Computed values

With r2SCAN+rVV10, we obtain for an m-HfO2 (-111) slab in vacuum (P21/c, 6 cation layers) (with 2 H2O taken up on each face, doped with 1 Si for Hf per 44 Å² cell, dopants in the middle layers) (remark: not checked against measurements) a solution energy with α-cristobalite consumed and monoclinic HfO2 released of 2.135 eV per Si.

Calculations on an m-Hf0.5Zr0.5O2 (111) slab in vacuum (P21/c, 6 cation layers) (Hf and Zr in alternate planes, bare, doped with 1 Si for Hf per 49 Å² cell, dopants in the middle layers) with r2SCAN on r2SCAN+rVV10 geometries (remark: not checked against measurements) yield a solution energy with α-cristobalite consumed and monoclinic HfO2 released of 2.186 eV per Si and a size of the change in the vacuum-level discontinuity caused by doping of 0.43 eV.

Calculations on an isolated slab with 6 metal-atom layers built from bulk ferroelectric Pca21 ZrO2 in the (111) orientation (polar axis c, 1×2 cell, with 2 × (OH⁻ added on the positive face and H⁺ added on the negative face), doped with 1 Si for Zr per 92 Å² cell, dopants in the outermost cation layer at the polarization's positive face) with one-shot HSE06 on r2SCAN+rVV10 orbitals and geometries (remark: not checked against measurements; includes a lasting rearrangement of the host) yield a solution energy with α-cristobalite consumed and monoclinic ZrO2 released of 0.611 eV per Si.